First-principles data

At the r2SCAN level, CaSc2Ga4 in Immm shows a C11 of 56.4 GPa, a C12 of 56.6 GPa, a C13 of 52.9 GPa, a C22 of 150 GPa, a C23 of 26.9 GPa and a C33 of 165 GPa. At the r2SCAN level, Sc6CoGa2 in P-62m shows a C11 of 120 GPa, a C12 of 64.1 GPa, a C13 of 51.0 GPa, a C33 of 118 GPa and a C44 of 54.3 GPa. At the r2SCAN level, CaCu(CO3)2 in P-1 shows a C44 of 35.8 GPa, a C55 of 38.4 GPa, a C66 of 55.2 GPa, a C14 of -26.4 GPa, a C15 of 18.7 GPa and a C16 of -18.1 GPa. According to r²SCAN+U, CaFeInO4 in Cmcm has a C11 of 154 GPa, a C12 of 41.9 GPa, a C13 of 48.7 GPa, a C22 of 219 GPa, a C23 of 109 GPa and a C33 of 227 GPa. At the r2SCAN level, Ca8Ir2Sn in C2 shows a C11 of 67.8 GPa, a C12 of 13.7 GPa, a C13 of 22.1 GPa, a C22 of 59.4 GPa, a C23 of 20.0 GPa and a C33 of 49.2 GPa. According to r²SCAN+rVV10, Rb2Ge2S5 in C2/c has a C44 of 6.0 GPa, a C55 of 7.5 GPa, a C66 of 10.7 GPa, a C15 of -4.6 GPa, a C25 of -0.3 GPa and a C35 of -4.2 GPa. According to r2SCAN, SrPd3AgAu in P-6m2 has a C11 of 155 GPa, a C12 of 71.6 GPa, a C13 of 75.1 GPa, a C33 of 220 GPa and a C44 of 41.5 GPa. At the r²SCAN+U level, MnTeO4 in P21/c shows a C44 of 126 GPa, a C55 of 83.0 GPa, a C66 of 106 GPa, a C15 of 36.3 GPa, a C25 of -15.9 GPa and a C35 of 12.3 GPa. According to r²SCAN+rVV10, Ba2CuAgAs2 in P-6m2 has a C11 of 117 GPa, a C12 of 39.9 GPa, a C13 of 30.2 GPa, a C33 of 81.9 GPa and a C44 of 33.8 GPa. At the r2SCAN level, Ca2Ir2Ga in C2/c shows a C44 of 35.2 GPa, a C55 of 45.5 GPa, a C66 of 37.0 GPa, a C15 of -24.6 GPa, a C25 of -0.4 GPa and a C35 of -7.9 GPa. According to r²SCAN+rVV10, C14H20O2 in P-1 has a C24 of 7.1 GPa, a C25 of 5.5 GPa, a C26 of 8.8 GPa, a C34 of 6.0 GPa, a C35 of 6.7 GPa and a C36 of 5.0 GPa. At the r2SCAN level, AgAu7 in Fm-3m shows a C11 of 163 GPa, a C12 of 140 GPa and a C44 of 31.9 GPa.